Simulation summary

Compound & Functional & Minimum interfacial distance [Å] & Interfacial dipole energy [eV] \\
\hline
P63/mmc Ti2AlN (0001) on top of Pnma K2SO4 (001), fit 2 & r2SCAN+rVV10 & 2.18 & 4.48 \\